Computed values

[r²SCAN+U] MgTi2O4 (space group P1): occupation n_3d per Ti atom = 2.1, centroid of the occupied Ti 3d PDOS (E_VBM = 0) = -3.75 eV, occupation n_2p per O atom = 5.1, centroid of the occupied O 2p PDOS (E_VBM = 0) = -5.33 eV
[r²SCAN+rVV10] monoclinic YbN3O9 (space group P2_1/c, #14): occupation n_5d per Yb atom = 1.2, centroid of the occupied Yb 5d PDOS (E_VBM = 0) = -5.22 eV, occupation n_4f per Yb atom = 13.1, centroid of the occupied Yb 4f PDOS (E_VBM = 0) = -1.44 eV, occupation n_2p per N atom = 1.8, centroid of the occupied N 2p PDOS (E_VBM = 0) = -7.76 eV